DFT results

At the r2SCAN+rVV10 on rev-vdW-DF2 geometries level, an ordered monolayer of the amine C6H7N (R-NH2 → RNH2*, R = phenyl) on clean Mo(110) single-crystal surface (surface density 4.09 molecules per nm², 2 in each cell) (remark: this kind of calculation missed its lab check; such changes were mostly too negative) shows a work function change upon coating of -2.24 eV.
At the harmonic transition-state theory on r2SCAN+rVV10//rev-vdW-DF2 level, the reaction AlH3(N(CH3)3)* → AlH3* + N(CH3)3* on Al-terminated Al3Ti(110) precovered with 6.4 I per nm² (1.4 nm² surface supercell) (remark: the same calculation in rev-vdW-DF2 missed its lab check on clean surfaces' barriers; the layer has a lower arrangement that the search missed; any barrier to entering the layer is left out; only an estimate, as no saddle converged; may be too fast, as any rise to the separated fragments isn't counted) shows a log₁₀ of the reaction probability per gas-surface collision at 300 °C, without blocking by the layer of -1.3.
At the PBEsol on r2SCAN geometries level, vacancy-mediated manganese diffusion in rhodium silicide (RhSi) (Pnma, no. 62) (Rh sublattice, paired with V_Rh, lattice parameters b < a < c) (remark: not checked against measurements) shows an E$_{b}$(solute–vacancy), with E$_{b}$ > 0 for attraction of 0.14 eV.
According to rev-vdW-DF2//r2SCAN+rVV10, the reaction HfH4* → Hf vacancy + HfH4(g) at a top Hf atom (originally bonded to 6 F) on amorphous HfOF2 (1.39 nm² cell) (remark: not checked against measurements; one site of one small amorphous model) has an energy cost of releasing the etch product from the surface into the gas phase of 4.29 eV.
At the r2SCAN+rVV10 level, a C atom (bonded to H and 2 C, and to W of the surface; C-C 1.48 to 1.49 Å, C-surface W 2.22 Å) of intact adsorbed Mo(C6H6)2 on uncovered (110) face of tungsten (at a coverage of 0.88/nm²) (remark: partly dissociated, with a bond stretched by over 18%) shows a bonded C–H distance of 1.09 angstrom and a height above the topmost non-hydrogen atom of the adsorbate-free surface of 2.3 angstrom.
At the r2SCAN with half a core hole level, an O atom (of a hydroxyl; neighbours Ga at 2.04 Å (which has 5 O), Zn at 2.17 Å (6 O), In at 2.36 Å (5 O); H at 0.972 Å; 0.97 Å from the defect) at interstitial H (charge +1; as a hydroxyl; nearest metals Ga at 2.5 Å, In at 2.5 Å, Ga at 2.8 Å, Zn at 2.9 Å and In at 2.9 Å) in amorphous indium gallium zinc oxide with an atomic ratio of In:Ga:Zn = 2:1:3 (remark: such values missed their lab check; a learned potential made the glass) shows an O K-edge onset energy relative to that of the same atom in the defect-free cell of 2.00 eV and a ΔE$_{centroid}$ (O K-edge XAS, relative to the same atom without the defect) of 1.20 eV.
At the r²SCAN level, an O atom (bonded to 3 In and 2 Zn; 3.19 Å from the defect) at an O vacancy (charge +2; the missing O was bonded to 2 In and 1 Zn; nearest metals In at 2.1 Å, Zn at 2.2 Å, In at 2.3 Å, Zn at 2.6 Å and Zn at 3.2 Å) in amorphous In-Zn oxide (In:Zn = 1:2) (remark: such values missed their lab check; a learned potential made the glass) shows a C_Q (e²qQ/h) of ¹⁷O of -3.31 MHz and an EFG asymmetry parameter η of 0.21.
At the r2SCAN on HSE06 geometries level, Ti$_{\mathrm{Hf}}$ in hafnia (HfO$_{2}$) (Pca2$_{1}$, no. 29) (charge -2, spin 1, about C1 symmetry, nucleus: Ti with 7 O at 2.15 to 2.40 Å, part of the defect and with the most spin) (remark: transition-metal guests' couplings missed their lab check; the electron may be partly the host's own; the orbital term is left out, and may be large; in a test radical the isotropic part was over 25% off the all-electron value) shows a dipolar hyperfine constant T for ⁴⁷Ti (A∥ = a$_{iso}$ + 2T) of -1.67 MHz.